Computed values

Sr4Al6O12S (I-43m); SCAN+rVV10; average volume per atom 17.2 Å³/atom
SnSi4O9 (C2), 6 GPa; r2SCAN+rVV10; average volume per atom 10.6 Å³/atom